Computed values

crystal; symmetry; theory; remark; magnetization M [μ_B/atom]
Y4CN; C2/m; DFT (r2SCAN); the magnetic order is undecided; 0.00
Cr2SrO6; C2/m; r2SCAN+U; the magnetic order is undecided; 0.22